## Al2O3(100) (β-gallia type)/Al(001) interface
r2SCAN+rVV10 results
interlayer distance at the interface: 3.31 Å